Calculated properties

Crystal & Symmetry & lab value & Functional & Result \\
\hline
Sc$_2$NiPtSb$_2$ & Pm & - & r²SCAN shifted to the HSE06 gap & refractive index n along [010] at λ = 589 nm 4.76; n$_c$(589 nm) 4.76; refractive index at 589 nm normal to the bc plane 4.87 \\
Na2Nb2SeS3 & P3m1 & - & r²SCAN shifted to the HSE06 gap & n$_o$(589 nm) 4.87; n$_c$(589 nm) 3.18 \\
AgMgF4 & P21/c & - & r²SCAN shifted to the HSE06 gap & index of refraction at 589 nm for light polarized 28° from the c-axis 1.66; principal refractive index at 589 nm (11° from a) 1.70; refractive index n along [010] at λ = 589 nm 1.77 \\
TlZnInCl$_6$ & P312 & - & r²SCAN+rVV10 shifted to the HSE06 gap & n$_o$(589 nm) 1.88; n$_c$(589 nm) 1.90 \\
URb$_{4}$Br$_{7}$ & #12 & - & r²SCAN+U shifted to the HSE06 gap & index of refraction at 589 nm for light polarized 25° from the c-axis 1.67; principal refractive index at 589 nm (41° from a) 1.69; refractive index n along [010] at λ = 589 nm 1.73 \\
C$_{14}$H$_{16}$N$_2$OPd & P$\bar{1}$ & - & r²SCAN+rVV10 shifted to the HSE06 gap & principal refractive index at 589 nm (37° from a) 1.70; refractive index n at 36° from [010] (λ = 589 nm) 2.05; index of refraction at 589 nm for light polarized 51° from the c-axis 2.20 \\
Be4Si2O7(OH)2 & Cmc21 & refractive index = 1.602 (bertrandite, at 589 nm) & r²SCAN shifted to the HSE06 gap & a-axis refractive index at 589 nm 1.57; refractive index n along [010] at λ = 589 nm 1.59; n$_c$(589 nm) 1.59 \\
NiSnTeO$_6$ & P$\bar{3}$1c & - & r²SCAN+U shifted to the HSE06 gap & n$_o$(589 nm) 2.12; n$_c$(589 nm) 2.06 \\
RbK3Tl4Br8 & R-3m & - & r²SCAN+rVV10 shifted to the HSE06 gap & n$_o$(589 nm) 1.93; n$_c$(589 nm) 1.94 \\
Er$_5$Mo$_2$O$_{12}$ & C2 & - & r²SCAN+U shifted to the HSE06 gap & n$_c$(589 nm) 2.14; refractive index (589 nm, nearly ⊥ bc plane) 2.35; refractive index n at 3° from [010] (λ = 589 nm) 3.16 \\
C$_4$H$_9$N$_9$O$_5$ & P$\bar{1}$ & - & r²SCAN+rVV10 shifted to the HSE06 gap & principal refractive index at 589 nm (18° from a) 1.56; index of refraction at 589 nm for light polarized 36° from the c-axis 2.00; refractive index n at 31° from [010] (λ = 589 nm) 2.11 \\
GaCrIrO6 & P42nm & - & r²SCAN+U shifted to the HSE06 gap & n$_o$(589 nm) 1.15; n$_c$(589 nm) 1.94 \\
LiTi2O4 & C2/m & - & r²SCAN+U shifted to the HSE06 gap & refractive index n at 32° from [010] (λ = 589 nm) 1.70; principal refractive index at 589 nm (33° from a) 2.21; refractive index (589 nm, nearly ⊥ ab plane) 2.27 \\
ZnNiPt2O6 & Cmmm & - & r²SCAN+U shifted to the HSE06 gap & a-axis refractive index at 589 nm 2.74; refractive index n along [010] at λ = 589 nm 2.85; n$_c$(589 nm) 2.90 \\
RbCaTiCl$_6$ & C2/c & - & r²SCAN+U+rVV10 shifted to the HSE06 gap & index of refraction at 589 nm for light polarized 24° from the c-axis 1.68; principal refractive index at 589 nm (24° from a) 1.70; refractive index n along [010] at λ = 589 nm 1.71 \\
CsBiHgCl$_6$ & P312 & - & r²SCAN+rVV10 shifted to the HSE06 gap & n$_o$(589 nm) 1.87; n$_c$(589 nm) 1.85 \\